With HSE06-D3(BJ)//r2SCAN+rVV10, we obtain for the reaction O-SnMe3* + H2O → O-SnMe2(OH)* + CH4 (co-reactant's ligand exchange; following O-H* + SnMe4 → O-SnMe3* + CH4; the grafted Sn is bonded to one O of the surface) on hydroxylated (110) face of rutile SnO2 with 4.7 terminal OH and 4.7 bridging OH per nm² (1.29 nm² cell) (remark: r2SCAN+rVV10 missed its lab check on barriers; other bonds change too; sensitive to the slab's thickness) an activation barrier relative to the adsorbed state of 1.63 eV, a relative energy of the transition state (zero = separated reactants) of 0.92 eV and an energy barrier of the reverse surface reaction, from adsorbed products of 2.01 eV.
Calculations on an ordered monolayer of the amine C6H7N (R-NH2 → RNH2*, R = phenyl) on Ni(111) (clean surface) (4.81 molecules per nm², 2 per cell) with rev-vdW-DF2 (remark: not checked against measurements; uncertain by about 0.2 μB) yield a spin moment change Δms of the FM slab on coating of -0.3 μB per molecule.
Calculations on a Si atom (bonded to 2 O at 1.60 to 1.62 Å, 1 Cl at 2.03 Å and 1 Si at 2.32 Å; bonded to the added Cl; 1.3 Å into the amorphous SiO2 from the interface) at a Si dangling bond (backed by two O and one Si) with added Cl (charge 0; 1.8 Å into the amorphous SiO2 from the interface) in a stack of SiO2 on Si0.75Ge0.25(110) pseudomorphic to Si with PBEsol ΔSCF on HSE06 geometries (remark: atoms' shifts narrowly missed their lab check; one small model of the interface; the frozen core made Si's shifts 12% too large in test molecules; includes this model's interface dipole) yield a Si 2p core-level shift (CLS) from the mean binding energy inside the Si0.75Ge0.25 in the absence of the defect of 2.29 eV, an initial-state (IS) core-level shift ΔEIS of Si 2p, with the mean binding energy inside the defect-free Si0.75Ge0.25 taken as zero of 1.12 eV and a final-state shift ΔE_fin(Si 2p) relative to the defect-free Si0.75Ge0.25 interior mean of 1.17 eV.
With r2SCAN on HSE06 geometries, we obtain for Tc_{Al} in wurtzite aluminium nitride (charge +2, spin 1, about C3v symmetry, nucleus: N with 4 Al at 1.87 to 1.90 Å, 3.7 Å from the atom with the most spin, mean of 6 alike) a ¹⁴N quadrupole coupling constant e²qQ/h of 0.05 MHz and a Voronoi atomic spin population ρ of 0.004 electrons.
Calculations on an isolated slab with 6 metal-atom layers built from bulk P42/nmc HfO2 in the (001) orientation (indexed on a 3.6 × 3.6 × 5.2 Å cell, with 2 H2O taken up on each face per 25 Å² cell) with r2SCAN+rVV10 (remark: not checked against measurements; the film left that phase as it relaxed, and what it became depends on the search) yield a (d_1,2 − d_bulk)/d_bulk for cation planes numbered from the surface (mean over both sides of the slab) of 3.5 %, a (d_2,3 − d_bulk)/d_bulk for cation planes numbered from the surface (mean over both sides of the slab) of 2.9 % and a (d_3,4 − d_bulk)/d_bulk for cation planes numbered from the surface (mean over both sides of the slab) of 2.9 %.
With HISS, we obtain for S on Si's site with added H near the interface of Si3N4 on Si(001) (3.3 Å into the Si from interface 1) (remark: one site in one model; one charge is only metastable; the same calculation in HSE06 missed its lab check) a (+3/+1) charge transition level above the Si VBM of -0.12 eV and a (+2/+1) charge transition level above the Si VBM of -0.57 eV.
With HSE06-D3(BJ)//r2SCAN+rVV10 with a CCSD(T) cluster correction, we obtain for the reaction N-H* + GaMe3 → N-GaMe2* + CH4 (first ligand exchange) on NH2-terminated α-cristobalite SiO2(101) (4.9 groups per nm²) (1.63 nm² cell) (remark: not checked against measurements; the surface is metastable, as it has a lower form) an adsorption energy prior to reaction (negative values indicate binding) of -1.20 eV, an E(separated products) − E(separated reactants) of -1.19 eV, a reaction energy ΔE from non-interacting reactants to adsorbed products, desorption not included of -1.42 eV and an E_des of the gas-phase product of 0.22 eV.
With ωB97X-D3(BJ), we obtain for CoCl2 + CH4 → CoH(CH3)Cl2 (gas phase, oxidative addition) (remark: spin-contaminated; a species has a lower, rearranged form) a Hirshfeld partial charge on Co in the reaction product of 0.24 e.
With harmonic transition-state theory on rev-vdW-DF2, we obtain for the reaction Ta(CH3)3Cl2* → Ta(CH2)(CH3)2Cl2* + H* on Al-terminated Al3Ta(110) precovered with 17.9 Ta per nm² (1.4 nm² cell) (remark: this method missed its lab check on clean surfaces' barriers; may be too fast, as any rise to the separated fragments isn't counted) a log10 of the reaction probability per gas-surface collision at 300 °C of 0.0.
With LAK ΔSCF on r2SCAN geometries, we obtain for a Ga atom (with a share of the trapped electrons; neighbours O at 1.86, 1.91 and 1.93 Å; nearest metal Zn at 2.43 Å; 1.45 Å from the defect) at an O vacancy (charge 0; the missing O was bonded to 1 Ga and 2 Zn; nearest metals Ga at 1.4 Å, Zn at 1.5 Å, Zn at 1.8 Å, Ga at 3.3 Å and Ga at 3.4 Å) in amorphous Ga-Zn oxide (Ga:Zn = 1:1) (remark: not checked against measurements; a learned potential made the glass) a ΔBE(Ga 2p) relative to the Ga mean in the defect-free film of 0.00 eV.
Calculations on B on S's site in Zn4SeS3 in P-43m (an ordered alloy) with DFT-r2SCAN (remark: the spin is unsure) yield an unpaired-spin count for q = +5 of 0.0, an unpaired-spin count for q = +3 of 0.0, an unpaired-spin count for q = +1 of 0.0, an unpaired-spin count for q = 0 of 1 and an unpaired-spin count for q = -2 of 1.
With r2SCAN+rVV10//rev-vdW-DF2, we obtain for the reaction Sc(MeCp)3* → Sc(cyclo[C(CH2)CHCHCHCH])(MeCp)2* + H* on Al/Sc-terminated Al3Sc(111) precovered with 15.3 Al per nm² (2.03 nm² cell) (remark: the same calculation in rev-vdW-DF2 missed its lab check on clean surfaces' barriers; the surface itself rearranges; it binds differently on the clean surface) a ΔEa,app (covered − clean), with gas-phase reference states of 0.24 eV.
With harmonic transition-state theory on optB88-vdW//rev-vdW-DF2, we obtain for the reaction Co(CH2CHCH2)(CO)3* → Co(CO)3* + CH2CHCH2* on Si-terminated CoSi2(111) precovered with 8.1 H per nm² (1.49 nm² cell) (remark: the same calculation in rev-vdW-DF2 missed its lab check on clean surfaces' barriers; the layer has a lower arrangement that the search missed; a lower path may have been missed; any barrier to entering the layer is left out; may be too fast, as any rise to the separated fragments isn't counted) a log10 of the probability of reaction per impinging gas molecule at 300 °C, provided the layer does not block it of 0.0.
Calculations on vacancy-mediated migration of Rh in hafnium diboride in No. 191 (on Hf's site, paired with a vacancy of Hf) with RPBE on r2SCAN geometries (remark: not checked against measurements; activation energies built on it missed their lab check) yield a migration barrier within the (001) plane of 4.72 eV, an Em (3D), upper bound of 8.04 eV and a highest saddle-point energy for solute jumps, relative to the most stable solute–vacancy pair of 2.23 eV.
Calculations on a surface Ru atom (bonded to 9 Ru, and to Zn of the adsorbate; 1.2 Å below the adsorbate-free surface's top heavy atom) beside reacted ZnEt2 (split into C2H5Zn (on Ru) and C2H5 (on Ru)) on (2×2)-O/Ru(0001) (0.25 ML, hcp hollow) (coverage 0.57 per nm²) with PBEsol ΔSCF on r2SCAN+rVV10 geometries (remark: its lab check passed, but had no case like this; other products may be lower) yield a binding energy of the Ru 3d5/2 photoemission line (zero at the Fermi level, calibrated using one measured line) of 279.49 eV and a ruthenium 3d5/2 core-electron binding energy shift (ΔCEBE) from the same level in the substrate of -0.50 eV.
Calculations on an O atom (bonded to 1 Ga and 2 Zn; 3.01 Å from the defect) at an O vacancy with one H 4.1 Å away (charge -1; as H on metal; the missing O was bonded to 2 Ga and 1 Zn; the metals nearest to the vacant site are Zn at 1.3 Å, Ga at 1.4 Å, Ga at 2.5 Å, Ga at 3.3 Å and Ga at 3.7 Å) in amorphous Ga-Zn-O with Ga:Zn = 2:1 with HSE06 on r2SCAN geometries (remark: such values missed their lab check; a learned potential made the glass; metals trap two of the electrons; includes a lasting rearrangement of the glass) yield a ¹⁷O C_Q of 4.52 MHz.
Calculations on Ge_{Ga}-C_{O} in β-gallia in No. 12 (charge 0, spin 1/2, on the Ga site with 4 O at a mean 1.84 Å and the O site with 3 Ga at a mean 1.87 Å, about C1 symmetry, nucleus: O with 3 Ga at 1.85 to 1.94 Å, 2.75 Å from the atom with the most spin) with DD-PBE0 on HSE06 geometries yield an isotropic ¹⁷O hyperfine constant A_iso of -28.8 MHz, an A_dip(¹⁷O) (A∥ = A_iso + 2A_dip) of -7.49 MHz, a ¹⁷O quadrupole coupling constant of 6.41 MHz and a Voronoi atomic spin population ρ of 0.050 electrons.
Calculations on a Zn atom (bonded to 4 O; 3.62 Å from the defect) at an O vacancy holding one H (charge +1; as H on metal; the missing O was bonded to 2 Ga and 1 Zn; nearest metals Zn at 1.9 Å, Ga at 2.0 Å, Ga at 2.4 Å, Zn at 3.2 Å and Ga at 3.3 Å) in amorphous Ga-Zn-O with Ga:Zn = 1:2 with DFT-r2SCAN (remark: such values missed their lab check; a learned potential made the glass; the sign means little, as η is near 1) yield a C_Q (e²qQ/h) of ⁶⁷Zn of 14.0 MHz and a quadrupole asymmetry parameter η of 0.97.
With B2GP-PLYP-D3(BJ)//ωB97X-D3(BJ), we obtain for the gas-phase dissociative electron attachment e⁻ + BBr3(NHMe2) → BBr2(NHMe2)⁻ + Br (remark: not checked against measurements) a thermodynamic energy threshold E_thr at 0 K of 3.81 eV.
With optB86b-vdW on r2SCAN geometries, we obtain for Cr_{Mo} in molybdenum monocarbide in No. 187 (remark: not checked against measurements) a defect formation energy of dissolved Cr, chemical potentials fixed by bulk Cr and bulk Mo of 0.66 eV.
Calculations on Nb on Zr's site next to Sr on Zr's site in monoclinic ZrO2 in P21/c (in its lowest form at each charge) with DFT-r2SCAN (remark: the supercell may bias an open shell's anisotropy; not checked against measurements) yield a gradient of formation energy against tensile biaxial strain, (001) plane, charge -2, p-type limit (EF at VBM) of -264 meV/% and a slope of defect formation energy vs. tensile strain, uniaxial stress along [100], charge -2, Fermi level at the valence band edge of -136 meV/%.
Calculations on tetragonal (P42/nmc) Hf0.75Zr0.25O2:Mg with Mg at a cation-site fraction of 3.12% and compensating V_O at an O-site fraction of 1.56% (stress-free, one quasi-random Hf23Zr8MgO63 cell) with DFT-r2SCAN (remark: not checked against measurements) yield a calculated bandgap energy (counting any defect levels) of 4.79 eV.
With HISS, we obtain for Si_{Y} in cubic yttrium(III) oxide in No. 206 (on the Y site with 6 O neighbours at a mean 2.28 Å, net spin 0 μB at charge -1 and 1 μB at charge -2, in a metastable form at charge -2) (remark: it has rearranged away from the named sites) a ΔQ in the one-dimensional configuration coordinate diagram (-1/-2) of 2.85 amu^½ Å and a largest single-atom relaxation between charge states -1 and -2 of 0.14 Å.
With harmonic transition-state theory on RPBE//rev-vdW-DF2, we obtain for the reaction Rh(EtCp)(cod)* → Rh(EtCp)* + cod* on Rh(211) precovered with 7.9 O per nm² (1.78 nm² cell, cod: 1,5-cyclooctadiene) (remark: the layer rearranges into a higher form than its reference, and a lower one may exist; DFT didn't follow the whole path; may be too fast, as any rise to the separated fragments isn't counted; the reactant is unbound in this method, so this means little) a base-10 logarithm of the forward reaction rate constant in s⁻¹ at 200 °C of -8.7, a base-10 logarithm of the forward reaction rate constant in s⁻¹ at 300 °C of -4.7 and a base-10 logarithm of the forward reaction rate constant in s⁻¹ at 400 °C of -1.9.
With r2SCAN+rVV10, we obtain for the reaction Si-O + HBr → Si-Br + H-O of one molecule with one Si-O bond in FSG (SiOF) with 7 at.% F (modeled as Si36F8O68) (at one 1.63 Å bond picked for a low product, with the attacked Si bonded to 4 O, and the leaving O to 2 Si at an angle of 128° to the bond, in the product) (remark: the glass is a bond-switching model) an attacked-Si Bader charge of 3.15 e, a Bader charge on the leaving O atom of -1.47 e, a Bader effective charge of the Br atom originating from the molecule of -0.70 e and a Bader charge on the transferred H atom of 0.66 e.
With DFT-r2SCAN, we obtain for Al on B's site next to a vacancy of N in h-BN in P63/mmc (at the measured lattice, charge +1, atom: N with 2 B at 1.40 to 1.43 Å and 1 Al at 1.77 Å, 1.8 Å from the defect) (remark: the vacancy's electrons may be shared out unevenly) a QTAIM atomic charge of N in the ground state of -2.24 e and a Δq_Bader(N) relative to the pristine bulk of -0.02 e.
Calculations on thermal ALD of NiAl on Al-terminated NiAl(100) using Ni(CO)4, AlCl3 and H2 in sequence (doses: 10 Pa for 2 s then 100 Pa for 10 s then 100 Pa for 10 s, with 5 s purges) with a mean-field microkinetic model on optB88-vdW//rev-vdW-DF2 (worse than guessing on published processes) (remark: this model missed its lab check; growth from the precursor alone may be false; the model has no sink for the precursor's carbon, so any that stays limits growth; saturation is unsure, as dense layers rebuild the surface; unlimited, CVD-like growth from an endless supply of gas, off the film's composition, with solid C favoured; the precursor alone deposits more if its residues can form a compound; not yet steady) yield a net Al GPC at 200 °C of 0.10 atoms/nm² and a net Ni GPC at 200 °C of 12 atoms/nm².
With optB88-vdW//rev-vdW-DF2, we obtain for the MoF5* → MoF4* + F* elementary reaction on Si-terminated Mo3Si ((110) facet) with an F precoverage of 14.8 per nm² (1.35 nm² cell) (remark: the same calculation in rev-vdW-DF2 missed its lab check on clean surfaces' barriers; the surface itself rearranges; an adsorbed state may be short-lived; the layer has a lower arrangement that the search missed; the layer rearranges into a higher form than its reference, and a lower one may exist; may include a further rebuilding of the surface; only an estimate, as no saddle converged) an activation energy from the adsorbed reactant of 1.70 eV.
Calculations on Y on Al's site next to Y on Al's site in alpha-Al2O3 in R-3c (charge +1, spin 1/2, about C1 symmetry, nucleus: Y with 9 O at 2.03 to 2.88 Å, part of the defect, 2.51 Å from the atom with the most spin) with DFT-HSE06 (remark: the isotropic part lacks core polarization) yield a ⁸⁹Y isotropic hyperfine coupling constant of 7.47 MHz and an A_dip(⁸⁹Y) (A∥ = A_iso + 2A_dip) of -0.93 MHz.
Calculations on a Zn atom (bonded to 4 O at 1.94 to 2.01 Å) (the lower in coupling of 2 such) in amorphous Ga-Zn-O with Ga:Zn = 1:5 (defect-free, quenched sample 5) with LAK on r2SCAN geometries (remark: such values missed their lab check; a learned potential made the glass) yield a C_Q (e²qQ/h) of ⁶⁷Zn of 7.3 MHz.
With r2SCAN-D4/SMD//B3LYP-D4, we obtain for the splitting of the Ge-Ge bond by aqueous F⁻ in the GeH2(GeH3)-GeH3 cluster representing germanium (1 further explicit water, etchant at 1 mol/L, direct path with no adduct) (remark: this method missed its lab check; with so few waters the separated reactants lie too high, so the etchant seems too reactive) a reactant-complex free energy at 25 °C, referenced to the free reactants of 23.2 kJ mol⁻¹, a G(intermediate) − G(separated reactants) at 25 °C (bond broken, new group on the center) of 95.2 kJ mol⁻¹, a Gibbs energy change from the separated reactants to transition state 2 (formation of the Ge–O bond accompanied by hydrogen transfer) at 25 °C of 109.6 kJ mol⁻¹ and a G_rel of the product complex (25 °C, reference: infinitely separated reactants) of 50.3 kJ mol⁻¹.
With PBEsol on HSE06 geometries, we obtain for V_{C}-Sn_{C} in cubic diamond (carbon) (charge 0, spin 1, about D3d symmetry) a total spin population on the C atoms of 1.96 electrons and a total spin population on the Sn atoms of 0.04 electrons.